{"formula": "hafnon (HfSiO4)", "case": "Si antisite on the Hf site (Si_Hf), energetically preferred configuration in each charge state", "xc": "DD-r²SCAN", "remark": "not checked against measurements", "lowest principal value of the defect elastic dipole, q = -2, Fermi energy at the valence-band maximum (expansion positive) [eV]": 12.1, "intermediate principal value of the force dipole tensor (elastic dipole, positive for dilation of the crystal) in the -2 charge state, EF at the valence band top [eV]": 17.5, "largest eigenvalue of the defect force-dipole tensor at charge -2, with the Fermi level at the valence band edge (positive when the defect expands the lattice) [eV]": 20.2}
{"formula": "amorphous oxide with a metal composition of In:Ga:Zn = 1:3:2", "case": "O atom (neighbours Ga at 1.89 Å (which has 3 O), Ga at 1.91 Å (4 O), In at 2.18 Å (6 O), Zn at 2.45 Å (5 O); 3.21 Å from the defect) at an O vacancy holding one H (charge 0; as H on metal; the missing O was bonded to 3 Ga; nearest metals Ga at 1.9 Å, Ga at 1.9 Å, Ga at 2.0 Å, Ga at 3.3 Å and Ga at 3.3 Å)", "xc": "LAK on r²SCAN geometries", "remark": "not checked against measurements; a learned potential made the glass; it may ionize in a larger cell; this form is never the stable one in HSE06", "Fermi contact coupling A_iso of ¹⁷O [MHz]": -91.0, "¹⁷O HFC tensor principal value of least magnitude [MHz]": -80.0, "¹⁷O hyperfine principal value (intermediate in magnitude) [MHz]": -80.0, "largest-magnitude principal value of the ¹⁷O hyperfine tensor [MHz]": -112}
{"formula": "rutile GeO2", "case": "Ge-site Al (Al_Ge), charge 0, spin 1/2, about Cs symmetry, nucleus: O with 1 Al at 1.97 Å and 2 Ge at 1.98 to 2.02 Å, with the most spin", "xc": "r²SCAN on HSE06 geometries", "¹⁷O NQCC [MHz]": -3.12, "integrated spin magnetization in the atom's Voronoi volume [electrons]": 0.451}
{"formula": "SiHCl2 coadsorbed with a pre-existing Cp adlayer (1.9 per nm²) on Ni/Si-terminated NiSi(111)", "case": "lateral cell area: 1.54 nm²", "xc": "RPBE//rev-vdW-DF2", "remark": "the same calculation in rev-vdW-DF2 missed its lab check on clean surfaces; the clean surface's cell may differ in width", "adsorption energy relative to that on the clean surface (positive = destabilized) [eV]": -0.02}